Calculated properties

| crystal | system | theory | remark | result |
|---|---|---|---|---|
| cleavage of the Cd–Se bond by H3PO4 in water for the Cd(OH)(H2O)2-SeH cluster model of CdSe | adduct-free direct pathway, 1 M etchant, 3 added explicit waters | r2SCAN-D4/SMD//B3LYP-D4 | this method missed its lab check; includes the metal's uptake of water; the metal may hold too few waters | G_rel of the reactant complex (RC) at 25 °C, with the infinitely separated reactants set to zero -64.8 kJ/mol; Gibbs energy of the transition state relative to the separated reactants (2 Cd-O bonds form and Cd-Se breaks, 25 °C) -16.0 kJ/mol; Gibbs free energy of the product complex relative to the separated reactants at 25 °C -25.2 kJ/mol |
| Si–Si bond rupture in aqueous medium with F⁻ as the etching species (silicon represented by the cluster Si(SiH3)F2–SiH3) | 2 additional explicit H₂O, etchant at 1 mol L⁻¹, associative reaction path | r2SCAN-D4/SMD//B3LYP-D4 | this method missed its lab check | G_rel of the reactant complex (RC) at 25 °C, with the infinitely separated reactants set to zero 19.1 kJ/mol; Gibbs energy of activation Δ‡G for TS1 measured from the isolated reactants (formation of the Si-F bond, 25 °C) 19.8 kJ/mol; Gibbs energy change from the separated reactants to the first intermediate (adduct) at 25 °C -26.6 kJ/mol; Gibbs energy of the second transition state relative to the separated reactants (Si-O forms and Si-Si breaks, 25 °C) 32.4 kJ/mol; Gibbs energy of the 2nd intermediate with respect to the infinitely separated reactants at 25 °C (bond ruptured, new group attached to the centre) 25.0 kJ/mol; Gibbs free energy change at 25 °C from the separated reactants to the third transition state (2 H transfers) 15.7 kJ/mol |
| cleavage of the Ti–O bond by H3PO4 in water for the Ti(OH)3-OTi(OH)3 cluster model of TiO2 | no further explicit waters, etchant at 1 mol/L, a path on which the metal first binds the new group | r2SCAN-D4/SMD//B3LYP-D4 | this method missed its lab check; includes the metal's uptake of water; the metal may hold too few waters; forms with a further bridge, which can be much lower, were left out | G_rel of the reactant complex (RC) at 25 °C, with the infinitely separated reactants set to zero -22.0 kJ/mol; Gibbs energy of activation Δ‡G for TS1 measured from the isolated reactants (formation of the Ti-O bond, 25 °C) -14.9 kJ/mol; ΔG(INT1) at 25 °C relative to separated reactants (scissile bond intact, incoming non-water ligand coordinated to the metal) -40.1 kJ/mol; Gibbs free energy of TS2 (Ti–O bond formation) relative to the separated reactants at 25 °C -28.8 kJ/mol; ΔG of the second intermediate vs. separated reactants (bond intact, new ligand other than H2O on the metal, 25 °C) -46.1 kJ/mol; free energy at 25 °C of the third activated complex (cleavage of the Ti-O bond) with the separated reactants taken as zero 11.6 kJ/mol |
| F⁻-mediated Si–Si scission of Si(OH)3-Si(SiH3)2GeH3 (a cluster representing SiGe) in aqueous medium | 3 additional explicit H₂O, etchant at 1 mol L⁻¹, associative reaction path | r2SCAN-D4/SMD//B3LYP-D4 | this method missed its lab check | G_rel of the reactant complex (RC) at 25 °C, with the infinitely separated reactants set to zero 2.8 kJ/mol; Gibbs energy of activation Δ‡G for TS1 measured from the isolated reactants (formation of the Si-F bond, 25 °C) 36.7 kJ/mol; Gibbs energy change from the separated reactants to the first intermediate (adduct) at 25 °C 20.6 kJ/mol; free energy of the second transition state (Si–Si bond breaking) with respect to the isolated reactants at 25 °C 25.8 kJ/mol; Gibbs energy of the 2nd intermediate with respect to the infinitely separated reactants at 25 °C (bond ruptured, new group attached to the centre) -15.3 kJ/mol; ΔG‡ for H transfer via TS3 measured from the separated reactants at 25 °C -8.7 kJ/mol |
| cleavage of the Hf–O bond by H3PO4 in water for the HfF3-OHf(OH)3 cluster model of HfO2 | plus 3 explicit H2O, etchant conc. 1 M, route beginning with attachment of the incoming group to the metal | ωB97M-V/SMD//B3LYP-D4 | this method missed its lab check; includes the metal's uptake of water; the metal may hold too few waters; forms with a further bridge, which can be much lower, were left out | G_rel of the reactant complex (RC) at 25 °C, with the infinitely separated reactants set to zero -111.1 kJ/mol; ΔG(INT1) at 25 °C relative to separated reactants (scissile bond intact, incoming non-water ligand coordinated to the metal) -158.7 kJ/mol; G_rel of the 2nd TS (H transfer, 25 °C, reference: reactants at infinite separation) -142.2 kJ/mol; ΔG of the second intermediate vs. separated reactants (bond intact, new ligand other than H2O on the metal, 25 °C) -169.4 kJ/mol; free energy at 25 °C of the third activated complex (cleavage of the Hf-O bond) with the separated reactants taken as zero -116.2 kJ/mol; Gibbs free energy of the product complex relative to the separated reactants at 25 °C -127.5 kJ/mol |
| rupture of the Si–N linkage of Si(NHSiH3)(OH)2-NHSiH3, a molecular model of silicon nitride, by HF together with H3PO4 in aqueous medium | with 3 extra water molecules treated explicitly, 1 mol L⁻¹ preassembled etchant, via an associative pathway | ωB97M-V/C-PCM//B3LYP-D4 | this method missed its lab check | G_rel of the reactant complex (RC) at 25 °C, with the infinitely separated reactants set to zero 20.7 kJ/mol; Gibbs energy of activation for TS1 measured from the separated reactants (Si-F formation and H transfer, 25 °C) 38.9 kJ/mol; ΔG of the adduct intermediate with respect to the separate reactants at 25 °C 6.0 kJ/mol; free energy of the second transition state (Si–N bond breaking) relative to the isolated reactants at 25 °C 7.2 kJ/mol; Gibbs free energy of the product complex relative to the separated reactants at 25 °C -47.9 kJ/mol |
| the aqueous cleavage of the Ge-O bond of Ge(OGeH3)2(OH)-OGeH3 (a cluster model of GeO2) by HF | 3 further explicit waters, etchant at 1 mol/L, associative path | r2SCAN-D4/SMD//B3LYP-D4 | this method missed its lab check | G_rel of the reactant complex (RC) at 25 °C, with the infinitely separated reactants set to zero 6.5 kJ/mol; Gibbs energy of activation Δ‡G for TS1 measured from the isolated reactants (formation of the Ge-F bond, 25 °C) 34.9 kJ/mol; Gibbs energy change from the separated reactants to the first intermediate (adduct) at 25 °C 9.2 kJ/mol; G_rel of the 2nd TS (H transfer, 25 °C, reference: reactants at infinite separation) 14.9 kJ/mol; ΔG of the second intermediate vs. separated reactants (adduct, 25 °C) 3.2 kJ/mol; free energy of adduct intermediate IM3 with respect to the isolated reactants at 25 °C 7.5 kJ/mol |
| OH⁻ attack in aqueous solution that breaks the Si–Si bond of Si(OH)-Si at a (111)-type corner of a ten-atom silicon cage passivated with hydrogen | 3 additional explicit H₂O, etchant at 1 mol L⁻¹, associative reaction path | ωB97M-V/SMD//B3LYP-D4 | this method missed its lab check | G_rel of the reactant complex (RC) at 25 °C, with the infinitely separated reactants set to zero -18.1 kJ/mol; Gibbs energy of activation for TS1 measured from the separated reactants (Si-O formation and H transfer, 25 °C) 39.6 kJ/mol; ΔG of the adduct intermediate with respect to the separate reactants at 25 °C 3.1 kJ/mol; ΔG‡ measured from the separated reactants at 25 °C (TS2: Si–Si scission and H transfer) 25.3 kJ/mol; Gibbs free energy of the product complex relative to the separated reactants at 25 °C -83.1 kJ/mol |
| Si-Ge oxidation reaction of Si(OH)3-Ge(SiH3)3 (a molecular model of SiGe) with aqueous peroxyacetic acid | microsolvated by 3 additional H2O, c(etchant) = 1 mol/L, oxidation in multiple steps | LC-ωPBE-D3(BJ)/SMD//B3LYP-D4 | this method missed its lab check | G_rel of the reactant complex (RC) at 25 °C, with the infinitely separated reactants set to zero 14.5 kJ/mol; Gibbs energy of activation for TS1 measured from the separated reactants (Si-O formation and H transfer, 25 °C) 75.1 kJ/mol; ΔG of the adduct intermediate with respect to the separate reactants at 25 °C 69.1 kJ/mol; Gibbs free energy change from the free reactants to the second transition state (Ge–O bond forms as the Si–Ge and O–O bonds break) at 25 °C 89.4 kJ/mol; Gibbs free energy of the product complex relative to the separated reactants at 25 °C -434.0 kJ/mol |
| the aqueous cleavage of the Si-N bond of SiF3-NHSi(OH)3 (a cluster model of silicon nitride) by H3PO4 | 3 further explicit waters, etchant at 1 mol/L, associative path | LC-ωPBE-D3(BJ)/SMD//B3LYP-D4 | this method missed its lab check | G_rel of the reactant complex (RC) at 25 °C, with the infinitely separated reactants set to zero 23.6 kJ/mol; Gibbs energy change from the separated reactants to the first intermediate (adduct) at 25 °C -1.2 kJ/mol; G_rel of the 2nd TS (H transfer, 25 °C, reference: reactants at infinite separation) 24.7 kJ/mol; ΔG of the second intermediate vs. separated reactants (adduct, 25 °C) -18.4 kJ/mol; free energy of the Si–O bond-forming transition state TS3 relative to the isolated reactants at 25 °C 5.8 kJ/mol; free energy of adduct intermediate IM3 with respect to the isolated reactants at 25 °C -33.9 kJ/mol |
| Si–N bond scission by NH4⁺/HF2⁻ in water for the Si(NH2)(OH)2-NHSiH3 cluster model of silicon nitride | with 3 extra water molecules treated explicitly, 1 mol L⁻¹ preassembled etchant, via an associative pathway | ωB97M-V/C-PCM//B3LYP-D4 | this method missed its lab check | G_rel of the reactant complex (RC) at 25 °C, with the infinitely separated reactants set to zero 4.9 kJ/mol; Gibbs energy of activation Δ‡G for TS1 measured from the isolated reactants (formation of the Si-F bond, 25 °C) 33.2 kJ/mol; Gibbs energy change from the separated reactants to the first intermediate (adduct) at 25 °C -29.6 kJ/mol; G_rel of the 2nd TS (H transfer, 25 °C, reference: reactants at infinite separation) 28.6 kJ/mol; ΔG of the second intermediate vs. separated reactants (adduct, 25 °C) 0.1 kJ/mol; ΔG‡ for H transfer via TS3 measured from the separated reactants at 25 °C 18.6 kJ/mol |
| the aqueous oxidation of the Si-C bond of Si(OH)2F-CH2SiH3 (a cluster model of SiC or SiCO) by HO2⁻ | 3 further explicit waters, etchant at 1 mol/L, multistep oxidation | ωB97M-V/SMD//B3LYP-D4 | this method missed its lab check | G_rel of the reactant complex (RC) at 25 °C, with the infinitely separated reactants set to zero -17.2 kJ/mol; Gibbs energy of activation Δ‡G for TS1 measured from the isolated reactants (formation of the Si-O bond, 25 °C) 14.9 kJ/mol; ΔG of the adduct intermediate with respect to the separate reactants at 25 °C -9.4 kJ/mol; Gibbs free energy of the product complex relative to the separated reactants at 25 °C -323.0 kJ/mol |
| the aqueous oxidation of the Si-Ge bond of Si(GeH3)(OH)2-GeH3 (a cluster model of SiGe) by H2O2 | 4 further explicit waters, etchant at 1 mol/L, multistep oxidation | ωB97M-V/SMD//B3LYP-D4 | this method missed its lab check | G_rel of the reactant complex (RC) at 25 °C, with the infinitely separated reactants set to zero 15.8 kJ/mol; Gibbs energy of activation for TS1 measured from the separated reactants (Si-O formation and H transfer, 25 °C) 67.5 kJ/mol; ΔG of the adduct intermediate with respect to the separate reactants at 25 °C 65.1 kJ/mol; Gibbs energy of the second transition state relative to the separated reactants, Ge-O forms, Si-Ge breaks, O-O breaks and 2 H transfers, 25 °C 84.4 kJ/mol; Gibbs free energy of the product complex relative to the separated reactants at 25 °C -456.2 kJ/mol |
| wet-etch step in which aqueous F⁻ breaks the Si-O bond of the SiGe cluster model SiH(GeH3)2-OH | 3 additional explicit H₂O, etchant at 1 mol L⁻¹, associative reaction path | LC-ωPBE-D3(BJ)/SMD//B3LYP-D4 | this method missed its lab check | G_rel of the reactant complex (RC) at 25 °C, with the infinitely separated reactants set to zero 22.3 kJ/mol; Gibbs energy of activation Δ‡G for TS1 measured from the isolated reactants (formation of the Si-F bond, 25 °C) 48.0 kJ/mol; ΔG of the adduct intermediate with respect to the separate reactants at 25 °C 37.1 kJ/mol; Gibbs free energy of the product complex relative to the separated reactants at 25 °C 96.1 kJ/mol |
| Ge–N bond scission in GeF3-NHGe(OH)3 (oxidized Ge nitride surface cluster) by aqueous HF in the presence of H3O⁺ | with 3 extra water molecules treated explicitly, 1 mol L⁻¹ preassembled etchant, via an associative pathway | ωB97M-V/C-PCM//B3LYP-D4 | this method missed its lab check | G_rel of the reactant complex (RC) at 25 °C, with the infinitely separated reactants set to zero 42.9 kJ/mol; Gibbs energy change from the separated reactants to the first intermediate (adduct) at 25 °C 17.7 kJ/mol; Gibbs free energy of TS2 (3 H transfers) relative to the separated reactants at 25 °C 28.0 kJ/mol; ΔG of the second intermediate vs. separated reactants (adduct, 25 °C) 10.1 kJ/mol; ΔG of TS3 vs. separated reactants (Ge-F bond forming, 2 H transfers, 25 °C) -1.6 kJ/mol; free energy of adduct intermediate IM3 with respect to the isolated reactants at 25 °C -45.5 kJ/mol |
| scission of the boron–oxygen bond of B(OH)F-OSi(OH)3, a cluster model of borosilicate glass, by OH⁻ accompanied by N(CH3)4⁺ in water | with 3 extra water molecules treated explicitly, 1 mol L⁻¹ preassembled etchant, via an associative pathway | r2SCAN-D4/SMD//B3LYP-D4 | this method missed its lab check | G_rel of the reactant complex (RC) at 25 °C, with the infinitely separated reactants set to zero -36.5 kJ/mol; Gibbs energy of activation for TS1 measured from the separated reactants (B-O formation and H transfer, 25 °C) -13.9 kJ/mol; ΔG of the adduct intermediate with respect to the separate reactants at 25 °C -70.9 kJ/mol; free energy of the second transition state (B–O bond breaking) relative to the isolated reactants at 25 °C -18.2 kJ/mol; Gibbs free energy of the product complex relative to the separated reactants at 25 °C -45.1 kJ/mol |
| the aqueous cleavage of the Si-Ge bond of SiH2(GeH3)-GeH3 (a cluster model of SiGe) by HF | 2 further explicit waters, etchant at 1 mol/L, associative path | ωB97M-V/C-PCM//B3LYP-D4 | this method missed its lab check | G_rel of the reactant complex (RC) at 25 °C, with the infinitely separated reactants set to zero 39.3 kJ/mol; Gibbs free energy of the first transition state (Si-F bond formation and 2 H transfers) relative to the separated reactants at 25 °C 128.2 kJ/mol; ΔG of the adduct intermediate with respect to the separate reactants at 25 °C 122.8 kJ/mol; Gibbs free energy ΔG at 25 °C of the second transition state, in which the Si–Ge bond breaks and H is transferred, referenced to infinitely separated reactants 128.9 kJ/mol; Gibbs free energy of the product complex relative to the separated reactants at 25 °C -34.3 kJ/mol |
| reaction of H3PO4(aq) with the low-k SiOCH model cluster Si(OH)2F-CH3 that cleaves the Si–C bond | 3 additional explicit H₂O, etchant at 1 mol L⁻¹, associative reaction path | PBE0-D3(BJ)/SMD//B3LYP-D4 | this method missed its lab check | G_rel of the reactant complex (RC) at 25 °C, with the infinitely separated reactants set to zero 9.5 kJ/mol; Gibbs energy of activation Δ‡G for TS1 measured from the isolated reactants (formation of the Si-O bond, 25 °C) 46.5 kJ/mol; ΔG of the adduct intermediate with respect to the separate reactants at 25 °C 36.9 kJ/mol; Gibbs free energy of TS2 (Si–C bond cleavage with 2 H transfers) relative to the separated reactants at 25 °C 159.0 kJ/mol; Gibbs free energy of the product complex relative to the separated reactants at 25 °C -63.6 kJ/mol |
| aqueous-phase Si–C bond cleavage by H2O in a Si(CH3)(OH)2-CH3 cluster model of low-k organosilicate glass | 3 extra explicit water molecules, water only, dissociative route | PBE0-D3(BJ)/SMD//B3LYP-D4 | this method missed its lab check | G_rel of the reactant complex (RC) at 25 °C, with the infinitely separated reactants set to zero 7.7 kJ/mol; Gibbs energy of the first transition state relative to the separated reactants (Si-C breaks and 3 H transfers, 25 °C) 189.3 kJ/mol; Gibbs free energy of the intermediate (bond cleaved, nothing in its place) relative to the separated reactants at 25 °C 110.2 kJ/mol; Gibbs free energy of the product complex relative to the separated reactants at 25 °C -77.3 kJ/mol |
| Si–H bond cleavage in Si(SiH3)3-H (Si cluster model) by H2O in aqueous solution | 2 additional explicit water molecules, pure water, direct pathway without an adduct | LC-ωPBE-D3(BJ)/SMD//B3LYP-D4 | this method missed its lab check | G_rel of the reactant complex (RC) at 25 °C, with the infinitely separated reactants set to zero 23.4 kJ/mol; activation free energy ΔG‡ for Si–H scission with Si–O bond formation and 3 H transfers at 25 °C (referenced to infinitely separated reactants) 163.0 kJ/mol; Gibbs free energy of the product complex relative to the separated reactants at 25 °C -16.2 kJ/mol |
| the aqueous oxidation of the Si-H bond of SiH2(GeH3)-H (a cluster model of SiGe) by H2O2 with NH3 | 3 further explicit waters, etchant at 1 mol/L, its parts already together, multistep oxidation | r2SCAN-D4/SMD//B3LYP-D4 | this method missed its lab check | G_rel of the reactant complex (RC) at 25 °C, with the infinitely separated reactants set to zero 26.8 kJ/mol; Gibbs energy of activation Δ‡G for TS1 measured from the isolated reactants (formation of the Si-O bond, 25 °C) 53.1 kJ/mol; ΔG of the adduct intermediate with respect to the separate reactants at 25 °C 47.8 kJ/mol; Gibbs free energy change from the free reactants to the second transition state (H–O bond forms as the Si–H and O–O bonds break) at 25 °C 65.6 kJ/mol; Gibbs free energy of the product complex relative to the separated reactants at 25 °C -394.3 kJ/mol |
| Ge–N bond cleavage in GeF3-NHGe(OH)3 (a cluster model of an oxidized germanium nitride surface) by HF2⁻ in aqueous solution | 3 additional explicit H₂O, etchant at 1 mol L⁻¹, associative reaction path | LC-ωPBE-D3(BJ)/SMD//B3LYP-D4 | this method missed its lab check | G_rel of the reactant complex (RC) at 25 °C, with the infinitely separated reactants set to zero 19.5 kJ/mol; Gibbs energy of activation Δ‡G for TS1 measured from the isolated reactants (formation of the Ge-O bond, 25 °C) 21.4 kJ/mol; Gibbs energy change from the separated reactants to the first intermediate (adduct) at 25 °C -19.0 kJ/mol; ΔG of the second intermediate vs. separated reactants (adduct, 25 °C) -16.3 kJ/mol; Gibbs free energy change at 25 °C from the separated reactants to the third transition state (2 H transfers) -17.2 kJ/mol; free energy of adduct intermediate IM3 with respect to the isolated reactants at 25 °C -27.6 kJ/mol |
| cleavage of the Si–O bond by HF in water for the Si(OH)3-OSi(OH)3 cluster model of SiO2 | 6 additional explicit H₂O, etchant at 1 mol L⁻¹, associative reaction path | PBE0-D3(BJ)/SMD//B3LYP-D4 | this method missed its lab check | G_rel of the reactant complex (RC) at 25 °C, with the infinitely separated reactants set to zero 0.3 kJ/mol; Gibbs energy of activation Δ‡G for TS1 measured from the isolated reactants (formation of the Si-F bond, 25 °C) 42.7 kJ/mol; Gibbs energy change from the separated reactants to the first intermediate (adduct) at 25 °C 25.2 kJ/mol; G_rel of the 2nd TS (H transfer, 25 °C, reference: reactants at infinite separation) 31.4 kJ/mol; ΔG of the second intermediate vs. separated reactants (adduct, 25 °C) 32.9 kJ/mol; free energy at 25 °C of the third activated complex (cleavage of the Si-O bond) with the separated reactants taken as zero 37.1 kJ/mol |
| aqueous cleavage of the Si-O bond of Si(OH)3-OB(OH)3⁻ (a cluster model of borosilicate glass) by F⁻ with NH4⁺ | with 3 extra water molecules treated explicitly, 1 mol L⁻¹ preassembled etchant, via an associative pathway | LC-ωPBE-D3(BJ)/SMD//B3LYP-D4 | this method missed its lab check | G_rel of the reactant complex (RC) at 25 °C, with the infinitely separated reactants set to zero 8.0 kJ/mol; Gibbs energy of activation Δ‡G for TS1 measured from the isolated reactants (formation of the Si-F bond, 25 °C) 52.9 kJ/mol; Gibbs energy change from the separated reactants to the first intermediate (adduct) at 25 °C 40.6 kJ/mol; ΔG of the second intermediate vs. separated reactants (adduct, 25 °C) 44.3 kJ/mol; free energy at 25 °C of the third activated complex (cleavage of the Si-O bond) with the separated reactants taken as zero 54.9 kJ/mol; Gibbs free energy of the product complex relative to the separated reactants at 25 °C 35.4 kJ/mol |
| hydrolytic Si–N scission by the acid H3O⁺(aq) in a SiF3-N(SiH3)2 cluster representing silicon nitride | no additional explicit waters, 1 M etchant, associative pathway | DLPNO-CCSD(T)/CBS//B3LYP-D4 plus ωB97M-V/SMD solvation | this method missed its lab check; with so few waters the separated reactants lie too high, so the etchant seems too reactive | G_rel of the reactant complex (RC) at 25 °C, with the infinitely separated reactants set to zero 32.3 kJ/mol; Gibbs energy of activation Δ‡G for TS1 measured from the isolated reactants (formation of the Si-O bond, 25 °C) 52.7 kJ/mol; ΔG of the adduct intermediate with respect to the separate reactants at 25 °C 21.6 kJ/mol; Gibbs free energy ΔG at 25 °C of the second transition state, in which the Si–N bond breaks and H is transferred, referenced to infinitely separated reactants 96.0 kJ/mol; Gibbs free energy of the product complex relative to the separated reactants at 25 °C -45.4 kJ/mol |
| wet-etch step in which aqueous F⁻ breaks the Si-Ge bond of the SiGe cluster model SiH2(GeH3)-GeH3 | no additional explicit waters, 1 M etchant, associative pathway | ωB97M-V/SMD//B3LYP-D4 | this method missed its lab check; with so few waters the separated reactants lie too high, so the etchant seems too reactive | G_rel of the reactant complex (RC) at 25 °C, with the infinitely separated reactants set to zero 16.1 kJ/mol; ΔG of the adduct intermediate with respect to the separate reactants at 25 °C -34.0 kJ/mol; Gibbs free energy of the product complex relative to the separated reactants at 25 °C -15.2 kJ/mol |
| aqueous cleavage of the Ge-O bond of GeH(GeH3)2-OH (a cluster model of germanium) by OH⁻ | 3 additional explicit H₂O, etchant at 1 mol L⁻¹, associative reaction path | LC-ωPBE-D3(BJ)/SMD//B3LYP-D4 | this method missed its lab check | G_rel of the reactant complex (RC) at 25 °C, with the infinitely separated reactants set to zero 17.0 kJ/mol; Gibbs energy of activation for TS1 measured from the separated reactants (Ge-O formation and H transfer, 25 °C) 39.9 kJ/mol; ΔG of the adduct intermediate with respect to the separate reactants at 25 °C 40.1 kJ/mol; Gibbs free energy ΔG at 25 °C of the second transition state, in which the Ge–O bond breaks and H is transferred, referenced to infinitely separated reactants 40.3 kJ/mol; Gibbs free energy of the product complex relative to the separated reactants at 25 °C 18.7 kJ/mol |
| aqueous cleavage of the Si-O bond of Si(OH)3-OAs(OH)2 (a cluster model of arsenic-doped oxide) by H3PO4 with H3O⁺ | with 3 extra water molecules treated explicitly, 1 mol L⁻¹ preassembled etchant, via an associative pathway | LC-ωPBE-D3(BJ)/SMD//B3LYP-D4 | this method missed its lab check; a structure keeps a stray imaginary mode | G_rel of the reactant complex (RC) at 25 °C, with the infinitely separated reactants set to zero 9.4 kJ/mol |
| HF2⁻-induced splitting of Ge(OH)3-OGe(OH)3 (GeO2 model cluster) at its Ge–O bond under aqueous conditions | no additional explicit waters, 1 M etchant, associative pathway | ωB97M-V/SMD//B3LYP-D4 | this method missed its lab check; with so few waters the separated reactants lie too high, so the etchant seems too reactive | G_rel of the reactant complex (RC) at 25 °C, with the infinitely separated reactants set to zero -19.8 kJ/mol; Gibbs energy of activation Δ‡G for TS1 measured from the isolated reactants (formation of the Ge-F bond, 25 °C) -7.8 kJ/mol; ΔG of the adduct intermediate with respect to the separate reactants at 25 °C -16.6 kJ/mol; Gibbs free energy of the product complex relative to the separated reactants at 25 °C -42.9 kJ/mol |
| aqueous HF2⁻ attack on the In-O bond joining In(OH)2(H2O) and OZn(OH)(H2O)2 in a cluster model of an In/Ga/Zn/Sn oxide like IGZO or ITO | plus 3 explicit H2O, etchant conc. 1 M, route beginning with attachment of the incoming group to the metal | PBE0-D3(BJ)/SMD//B3LYP-D4 | this method missed its lab check; includes the metal's uptake of water; the metal may hold too few waters; forms with a further bridge, which can be much lower, were left out | G_rel of the reactant complex (RC) at 25 °C, with the infinitely separated reactants set to zero -12.4 kJ/mol; Gibbs free energy change at 25 °C from the separated reactants to the third transition state (2 H transfers) -16.9 kJ/mol |
| N(CH3)4⁺-assisted Ge–Si cleavage by aqueous OH⁻ in the GeH(OH)2-SiH3 model of SiGe | with 3 extra water molecules treated explicitly, 1 mol L⁻¹ preassembled etchant, via an associative pathway | PBE0-D3(BJ)/SMD//B3LYP-D4 | this method missed its lab check | G_rel of the reactant complex (RC) at 25 °C, with the infinitely separated reactants set to zero -0.3 kJ/mol; Gibbs free energy of the first transition state (Ge-O bond formation and 2 H transfers) relative to the separated reactants at 25 °C 29.9 kJ/mol; Gibbs energy change from the separated reactants to the first intermediate (adduct) at 25 °C 13.3 kJ/mol; free energy of the second transition state (Ge–Si bond breaking) relative to the isolated reactants at 25 °C 72.6 kJ/mol; Gibbs energy of the 2nd intermediate with respect to the infinitely separated reactants at 25 °C (bond ruptured, new group attached to the centre) 66.3 kJ/mol; ΔG‡ for H transfer via TS3 measured from the separated reactants at 25 °C 67.5 kJ/mol |
| Si–C bond-breaking reaction of SiF3-CH2Si(OH)3 (a cluster modeling SiC or SiCO) with OH⁻ in water | 3 additional explicit H₂O, etchant at 1 mol L⁻¹, associative reaction path | LC-ωPBE-D3(BJ)/SMD//B3LYP-D4 | this method missed its lab check | G_rel of the reactant complex (RC) at 25 °C, with the infinitely separated reactants set to zero -7.5 kJ/mol; Gibbs energy of the first transition state relative to the separated reactants (2 Si-O bonds form and H transfer, 25 °C) 44.9 kJ/mol; ΔG of the adduct intermediate with respect to the separate reactants at 25 °C -14.8 kJ/mol; free energy of the second transition state (Si–C bond breaking and hydrogen transfer) relative to the isolated reactants at 25 °C 77.9 kJ/mol; Gibbs free energy of the product complex relative to the separated reactants at 25 °C -149.4 kJ/mol |